DFT results

Crystal & Symmetry & Case & Functional & Remark & Result \\
\hline
PtNi$_{3}$S$_{6}$ & R3 & - & r2SCAN & - & density of states within about 0.2 eV of the Fermi energy 0.565 states/eV per atom \\
ZnTe & F-43m & +3% shear strain between [110] and [001] & r2SCAN & - & ΔE vs. the undeformed cell 2.701 meV atom⁻¹; shear component of the stress tensor 1.010 GPa \\
ordered Zr$_{0.5}$Hf$_{0.5}$V$_{2}$ & F$\bar{4}$3m & in the unit cell of ZrV$_{4}$W & PET-MAD-S 1.6 (machine-learned potential) & without LO-TO splitting & top zone-centre optical mode 204 1/cm \\
TiNb2Cr & P4/mmm & on the lattice of TiV2Cr & HSE06 & - & softest optical mode frequency at q = 0 (negative if unstable) 156.5 1/cm \\